Simulation summary

## combined attack of HF and H₃O⁺ on a Si(OSiH₃)F₂-OSiH₃ cluster representing SiO₂ with Si–O bond rupture in aqueous medium, reactants plus 3 explicit H2O, preformed etchant complex conc. 1 M, associative mechanism
r²SCAN-D4/SMD//B3LYP-D4 results
remark: this method missed its lab check; the change with temperature is unreliable
log10 of the reaction rate per bond in 1/s from the Eyring equation at 80 °C with the preassociated etchant complex at 1 M: 3.9

## SrTiO₃ with the perovskite structure, (111) film clamped to the lattice of SrVO3, space group P-1, pseudocubic axes a ≤ b ≤ c
GGA-PBEsol results
remark: not checked against measurements
a: 3.846 Å
lattice parameter b: 3.858 Å
lattice parameter c: 3.863 Å
volume per formula unit: 57.28 Å³
mean octahedron–anion–octahedron bond angle: 169.5 deg
maximum absolute deviation of the lattice angles α, β, γ from 90°: 1.5 deg

## solid C2H10BN (SMILES [BH3-][NH+](C)C), molecular crystal, space group P21/c, 4 formula units per primitive cell
PBE0-D4//rev-vdW-DF2 results
remark: the same calculation in rev-vdW-DF2 missed its lab check on differences between like compounds; melting and decomposition are ignored
log10 vapour pressure (Pa) at 25 °C: 1.3
log10 vapour pressure (Pa) at 75 °C: 3.1
log10 vapour pressure (Pa) at 125 °C: 4.4
sublimation temperature T_sub at a vapour pressure of 1 mmHg: 320 K

## bare (001) face of TiSi₂ in the C54 structure (Strukturbericht notation), MoO2Cl2 adsorbed on a full inhibitor layer of butanethiol (bound by BuSH → C4H9S* + H*; 5.1 per nm²), supercell area of 1.57 nm²
rev-vdW-DF2//r²SCAN+rVV10 results
remark: not checked against measurements; the slab has a lower form
molecular adsorption energy (negative if bound): -0.57 eV

## gas-phase dissociative electron attachment e⁻ + Pd(allyl) → Pd⁻ + allyl
B2GP-PLYP-D3(BJ)//ωB97X-D3(BJ) results
remark: not checked against measurements
thermodynamic threshold energy at 0 K: 1.32 eV

## NiF2(110), reaction Ni* + 2 F* + HCl(g) → Ni vacancy + NiFCl(g) + HF(g) at a top Ni atom (originally bonded to 5 F), 1.20 nm² cell
r²SCAN+rVV10 results
remark: this method missed its lab check on which materials etch
overall reaction energy per removed atom: 5.07 eV

## gaseous GeCl2(thf), name: dichloro(tetrahydrofuran)germanium
ωB97M-V//ωB97X-D3(BJ) results
cation relaxation energy (E_relaxed − E_neutral geometry): -0.73 eV

## an isolated pair of neutral Si and Cr atoms, lowest electronic state found, head-on collision, by centre-of-mass energy
scalar-relativistic CCSD(T) results
remark: not checked against measurements
distance of closest approach r0 at E = 1 eV: 1.743 Å
distance of closest approach r0 at E = 3 eV: 1.616 Å
distance of closest approach r0 at E = 10 eV: 1.397 Å
distance of closest approach r0 at E = 30 eV: 1.161 Å
distance of closest approach r0 at E = 100 eV: 0.908 Å
distance of closest approach r0 at E = 1000 eV: 0.443 Å

## amorphous InGaZnO₄ with a low mass density of 5.53 g cm⁻³, Zn atom (with a share of the trapped electrons; neighbours O at 1.96, 2.09 and 2.34 Å; nearest metal Zn at 2.49 Å; 2.47 Å from the defect) at interstitial H (charge -1; as a hydroxyl; nearest metals Ga at 2.4 Å, Zn at 2.5 Å, Zn at 2.5 Å, Zn at 2.9 Å and Ga at 3.1 Å)
r²SCAN ΔSCF results
remark: not checked against measurements; a learned potential made the glass; it may ionize in a larger cell; metals trap two of the electrons, and in HSE06 such forms are almost never as stable as charge +1; includes a lasting rearrangement of the glass; without the cell's charged background, about 0.2 eV higher per unit of positive charge
ΔEB(Zn 2p) with respect to the pristine-film Zn average: -0.20 eV

## beta-silicon nitride, C-H pair (C_N–Hᵢ), charge-state-specific ground-state geometry
HSE06 hybrid DFT results
remark: the pair may not be bound; not checked against measurements
relaxation volume of the defect with charge +2, electron chemical potential at the VBM: 4.1 Å³
trace of the relaxation volume tensor for q = +2, EF at the CBM: 8.6 Å³
linear strain dependence of the formation energy under in-plane biaxial tension on (001), defect charge +2, Fermi level pinned at the valence band edge: -322 meV/%
slope of defect formation energy vs. tensile strain, uniaxial stress along [100], charge +2, Fermi level at the valence band edge: -93 meV/%

## subsurface fluorine occupying an interstitial position in Ru(0001), 6 F* per cell, areal density 10.5 nm⁻², weakest-binding one moved to its minimum-energy site 2.15–4.3 Å under the surface, other F* staying adsorbed
RPBE on rescaled rev-vdW-DF2 geometries results
remark: the same calculation in rev-vdW-DF2 missed its lab check on pure metals
energy with respect to surface-adsorbed F: 5.80 eV

## a free-standing (110) film of 8 cation layers cut from monoclinic (P21/c) HfO2, with 1 × (O added as a peroxide) on each face per 38 Å² cell
PBEsol on r²SCAN+rVV10 geometries results
remark: not checked against measurements
surface energy (mean of both faces, relative to the crystal and free O2 at 0 K): 1.56 J/m2
relative energy ΔE taking the bulk m-phase (P21/c) and isolated O₂ at 0 K as zero: 461.8 meV per cation
energy of the peroxide-bearing film minus that of the bare film and the O₂ consumed, per added O: 0.078 eV
abs(E_vac(top face) − E_vac(bottom face)): 0.00 eV

## interstitial nitrogen impurity at the [001]-axis Σ5 (210) symmetric tilt boundary in Cu3Au-type Al₃Sc, 2.68 solutes per nm² of boundary
r2SCAN meta-GGA results
nearest-neighbor N-Al distance (shortest): 1.93 Å
nearest-neighbor N-Sc distance (shortest): 2.12 Å
grain boundary expansion relative to the clean boundary, measured along the boundary normal: 0.12 Å

## clean MgO(100), reaction Mg(OCH3)2* + 2 H* (on O) → Mg vacancy holding 2 H + Mg(OCH3)2(g) at a top Mg atom (originally bonded to 5 O), cell area 1.41 nm²
rev-vdW-DF2//r²SCAN+rVV10 results
remark: not checked against measurements; a state may be metastable
desorption energy of the etching product: 3.52 eV

## AlN(101̄0) surface with each top-layer Al capped by one NH₂ and each top-layer N by one H, band of the symmetric Si-C stretch of CH3 bonded to Si (mixed with the wag of NH2 bonded to Al; one mode per cell) at the reacting site after the step N-H* + SiMe3(NMe2) → N-SiMe3* + HNMe2, simulation cell of 0.9 nm²
r²SCAN+rVV10 results
remark: the product may have lower forms; less sure, as it couples to atoms that were held
harmonic normal-mode frequency: 638 cm⁻¹

## LiAl₃ [Pm3̄m, no. 221], random substitution of lithium by aluminum, 23% of Li sites, equivalent to 5.8 per 100 total lattice sites
GGA-PBEsol results
g(EF), electronic density of states per atom at the Fermi level: 0.36 states/(eV atom)

## cesium–iridium neutral-atom pair in isolation, lowest-energy state found, separate α and β spatial orbitals
scalar-relativistic r²SCAN results
mean-square total spin ⟨S²⟩ at a distance of 0.9 Å: 2.00
mean-square total spin ⟨S²⟩ at a distance of 1 Å: 0.00
mean-square total spin ⟨S²⟩ at a distance of 1.1 Å: 0.00
mean-square total spin ⟨S²⟩ at a distance of 1.2 Å: 0.00
mean-square total spin ⟨S²⟩ at a distance of 1.3 Å: 0.00
mean-square total spin ⟨S²⟩ at a distance of 1.4 Å: 0.00

## polar Pca2₁ phase of HfO₂ with 6.25 cat.% Er and compensating vacancies on 1.56% of O sites, (111)-oriented film at 0% biaxial strain, single Hf₃₀Er₂O₆₃ special quasirandom structure
r2SCAN meta-GGA results
remark: not checked against measurements
lattice constant a: 5.255 Å
lattice constant b: 5.046 Å
lattice constant c: 5.093 Å

## rock salt Al0.75Sc0.25N with Lu on 2.08% of the cation sites, stress-free, one quasi-random Al35Sc12LuN48 cell
HSE06 on r²SCAN+rVV10 geometries results
remark: the same calculation in r2SCAN+rVV10 missed its lab check
relative energy (wurtzite phase = 0): 165.4 meV per formula unit

## O-doped stepped Rh(211) (one dopant atom on the Rh site 4.5 Å below the surface), optimized geometry has O off its nominal site
BEEF-vdW on rescaled rev-vdW-DF2 geometries results
remark: the same calculation in rev-vdW-DF2 missed its lab check on pure metals
ΔE for host + H₂O(g) → host with O replacing one Rh + H₂(g) + Rh(s): 3.61 eV

## [Al(C₄H₂O₄)(H₂O)₄]⁺ dissolved in water, octahedral, singlet, ligand bound by 2 carboxyl O; ligand, in any protonation state: maleate
ωB97M-V/SMD//B3LYP-D4 with no outer waters results
ligand carboxyl O–Al Wiberg bond order: 0.46
lowest Wiberg index between aluminum and an aqua ligand: 0.34
greatest Al–Ow Wiberg index among the water ligands: 0.35

## amorphous In-Ga oxide (In:Ga = 1:5), In atom (neighbours O at 2.08, 2.08, 2.09, 2.17 and 2.19 Å; nearest metal Ga at 3.23 Å; 5.86 Å from the defect) at an O vacancy holding one H (charge 0; as H on metal; the missing O was bonded to 1 In and 2 Ga; nearest metals Ga at 1.8 Å, In at 2.1 Å, Ga at 2.7 Å, Ga at 3.5 Å and Ga at 3.6 Å)
r2SCAN meta-GGA results
remark: not checked against measurements; a learned potential made the glass; it may ionize in a larger cell; this method's Ga and In couplings were 30 to 70% too small in two measured radicals; the isotropic part lacks core polarization; this form is never the stable one in HSE06
isotropic hyperfine parameter a for In-115: 207 MHz
weakest principal hyperfine coupling to the indium-115 nucleus: 206 MHz
principal hyperfine parameter Aii of ¹¹⁵In (second largest in magnitude): 206 MHz
largest-magnitude eigenvalue of the In-115 hyperfine matrix: 209 MHz

## amorphous Al₂O₃ surface with an OH density of 7.2 nm⁻², reaction O-H* + HfCl4 → O-HfCl3* + HCl at a full inhibitor layer of ethanol (bound by EtOH + OH* → C2H5O* + H2O; 5.4 per nm²), 1.11 nm² supercell, gas pressure 10 Pa
transition-state theory on ωB97M-V//r²SCAN+rVV10 results
remark: not checked against measurements; one patch of a glass that a learned potential made; the slab has a lower form; with estimated vibrations
log10(r_net / s⁻¹) per site at 150 °C, competing reactions neglected: 1.7
log10(r_net / s⁻¹) per site at 250 °C, competing reactions neglected: 1.7
log10(r_net / s⁻¹) per site at 350 °C, competing reactions neglected: 1.4

## amorphous Si₂N₂O functionalized with NH₂ at 1.7/nm², OH at 3.4/nm² and NH at 3.4/nm², reaction N-H* + PCl3 → N-PCl2* + HCl, supercell area of 1.18 nm²
r²SCAN+rVV10 results
remark: this method missed its lab check on barriers; its edge-sharing tetrahedra may be unusually reactive; one patch of a glass that a learned potential made; the saddle covers only part of the step; the slab has a lower form
activation energy from the adsorbed state: 0.92 eV
apparent activation energy relative to the separated reactants: 0.38 eV

## polar orthorhombic (Pca21) HfO2 with Y on 12.5% of the cation sites, Ce on 6.25% of the cation sites and compensating vacancies on 3.12% of the O sites, stress-free, one quasi-random Hf26Y4Ce2O62 cell
r2SCAN meta-GGA results
remark: not checked against measurements; the polar phase is strongly distorted
K_VRH: 207 GPa
Hill-averaged shear modulus: 84 GPa

## monoclinic zirconium oxide [P2₁/c, no. 14], C on the O site, charge -1, spin 1/2, on the O site with 4 Zr at a mean 2.21 Å, about C1 symmetry, nucleus: O with 4 Zr at 2.14 to 2.28 Å, 2.68 Å from the atom with the most spin
HSE06 hybrid DFT results
remark: this charge is never the stable one
p-orbital spin population in the atom's PAW sphere: 0.019 electrons

## abstraction reaction In(CH₃)₃ + OH → In(CH₂)(CH₃)₂ + H₂O in the gas phase
ωB97X-D3(BJ) results
ΔrS(298 K, 1 bar): 10.8 J/(mol K)
ΔZPE of reaction: 0.1 kJ mol⁻¹

## CF₃COOH adsorbed on the bare (110) facet of Mo, non-dissociative adsorption, θ = 0.89 nm⁻²
r²SCAN+rVV10 results
net Bader charge of the adsorbate: -1.16 e
adsorption-induced work function change: 0.04 eV

## O at an interstitial site in a-In₂O₃, site where the 0 charge state forms a peroxide anion, one O coordinated to three In at 2.17, 2.46 and 2.46 Å, the other to two In at 2.12 and 2.22 Å
HSE06 (relaxed in HSE06) results
remark: a learned potential made the glass; not checked against measurements, and a related check on crystals missed; one site in one model; includes a lasting rearrangement of the glass
(0/-) level's depth below the conduction band minimum: -0.08 eV
(-/2-) level's depth below the conduction band minimum: 0.83 eV
(0/2-) level relative to the valence band maximum: 1.70 eV
(0/-) level relative to the valence band maximum: 2.15 eV
(-/2-) level relative to the valence band maximum: 1.25 eV

## a-SiO₂ (4.1 OH/nm²), gain peak (mostly the antisymmetric Si-O stretch of O bonded to two Si) in the infrared difference spectrum (after less before, reacting groups only, field normal to the surface, 20 cm-1 line width) of the step O-H* + O-SiMe2(NMe2)* → (O)2SiMe2* + HNMe2 (earlier: SiMe2(NMe2)2 binds at O-H and loses NMe2 as HNMe2), simulation cell of 1.5 nm²
r²SCAN+rVV10 results
remark: such values missed their lab check in r2SCAN+rVV10; one small patch, and a learned potential made the glass; the product may have lower forms
harmonic normal-mode frequency: 1046 cm⁻¹

## a-InGaZnO (In:Ga:Zn = 3:1:2), O atom (bonded to 3 In and 1 Ga at 1.95 to 2.27 Å), pristine structure from quench run 7
r2SCAN meta-GGA results
remark: such values missed their lab check; a learned potential made the glass
¹⁷O quadrupolar coupling constant C_Q: 3.29 MHz
quadrupolar asymmetry parameter ηQ: 0.88

## Si₄O₅N₂/Si(001), Si dangling bond (backed by three Si, a model of the Pb1 centre) with added SH near the interface, located in Si, interface 2 at a distance of 1.1 Å
HISS results
remark: one site in one model; the site was built around H, so may be tight; a lower structure may be missing; not checked against measurements
passivation reaction energy (negative if exothermic) exchanging atoms with orthorhombic S8 and H2 molecules (Fermi level at mid-gap of Si): -0.21 eV
defect passivation energy with H₂S as the reactant and 1/2 H₂ as the byproduct (Fermi energy at the center of the silicon bandgap, negative if exothermic): 0.29 eV